We ran PBE0-D3(BJ)/SMD//B3LYP-D4 on the aqueous cleavage of the Si-O bond of Si(OH)2F-OH by H3PO4 (3 further explicit waters, etchant at 1 mol/L, associative path) (remark: this method missed its lab check; the change with temperature is unreliable) and found that its log10 k (Eyring, per bond, k in s⁻¹, 80 °C, 1 M etchant) is 4.9 and its log10 k (Eyring, per bond, k in s⁻¹, 160 °C, 1 M etchant) is 4.5.
We ran LC-ωPBE-D3(BJ)/SMD//B3LYP-D4 on the aqueous cleavage of the Si-Ge bond of SiH2(GeH3)-GeH3 (a cluster model of SiGe) by HF with H3O⁺ (3 further explicit waters, etchant at 1 mol/L, its parts already together, direct path with no adduct) (remark: this method missed its lab check; the change with temperature is unreliable; ωB97M-V's barriers for Ge and SiGe are far above those from measured etch rates) and found that its log10 of the reaction rate per bond in 1/s from the Eyring equation at 80 °C with the preassociated etchant complex at 1 M is -9.4.
When the aqueous cleavage of the Si-F bond of Si(OH)2F-F by acid hydrolysis with H3O⁺ (3 further explicit waters, etchant at 1 mol/L, associative path) is calculated with LC-ωPBE-D3(BJ)/SMD//B3LYP-D4 (remark: this method missed its lab check; the change with temperature is unreliable; probably too high, as the hydronium must stay beside the bond), the log10 k (Eyring, per bond, k in s⁻¹, 80 °C, 1 M etchant) is -2.5 and the log10 k (Eyring, per bond, k in s⁻¹, 160 °C, 1 M etchant) is -1.8.
We ran ωB97M-V/C-PCM//B3LYP-D4 on the aqueous cleavage of the Ge-Ge bond of GeH2(GeH3)-GeH3 (a cluster model of germanium) by OH⁻ (3 further explicit waters, etchant at 1 mol/L, direct path with no adduct) (remark: this method missed its lab check; the change with temperature is unreliable; ωB97M-V's barriers for Ge and SiGe are far above those from measured etch rates) and found that its log10 k (Eyring, per bond, k in s⁻¹, 80 °C, 1 M etchant) is -3.6.
When hydrolytic cleavage of the hafnium–oxygen bond of the HfO2 model compound Hf(OH)3-OHf(OH)3 by H3O⁺ in aqueous acid (1 further explicit water, etchant at 1 mol/L, hydrolysis) is calculated with r2SCAN-D4/SMD//B3LYP-D4 (remark: this method missed its lab check; the change with temperature is unreliable; the metal has fewer neighbors than in many solids, so may react far more easily than its film; the metal may hold too few waters; with so few waters the separated reactants lie too high, so the etchant seems too reactive; ωB97M-V's barriers on metals are below measured ones; forms with a further bridge, which can be much lower, were left out), the log10 k (Eyring, per bond, k in s⁻¹, 80 °C, 1 M etchant) is 4.4 and the log10 k (Eyring, per bond, k in s⁻¹, 160 °C, 1 M etchant) is 5.8.
We ran PBE0-D3(BJ)/SMD//B3LYP-D4 on the GeH(GeH3)F-H + HO2⁻ reaction (aqueous Ge–H oxidation, Ge cluster model) (microsolvated by 3 additional H2O, c(etchant) = 1 mol/L, oxidation in multiple steps) (remark: this method missed its lab check; the change with temperature is unreliable; ωB97M-V's barriers for Ge and SiGe are far above those from measured etch rates) and found that its log10 k (Eyring, per bond, k in s⁻¹, 80 °C, 1 M etchant) is -2.3.
When water attack on SiH3-H with Si–H bond rupture in aqueous media (microsolvated by 3 additional waters, in pure water, direct adduct-free channel) is calculated with DLPNO-CCSD(T)/CBS//B3LYP-D4 plus ωB97M-V/SMD solvation (remark: this method missed its lab check; the change with temperature is unreliable), the log10 of the Eyring rate constant per bond (s⁻¹) in pure water at 80 °C is -9.7 and the log10 of the Eyring rate constant per bond (s⁻¹) in pure water at 160 °C is -6.9.
When acid hydrolysis of the Si–O bond in the low-k organosilicate cluster model Si(CH3)2F-OSiH3 by aqueous H3O⁺ (3 additional explicit water molecules, 1 M etchant, associative mechanism) is calculated with ωB97M-V/C-PCM//B3LYP-D4 (remark: this method missed its lab check; the change with temperature is unreliable; probably too high, as the hydronium must stay beside the bond), the log10 k (Eyring, per bond, k in s⁻¹, 80 °C, 1 M etchant) is -2.9 and the log10 k (Eyring, per bond, k in s⁻¹, 160 °C, 1 M etchant) is -1.7.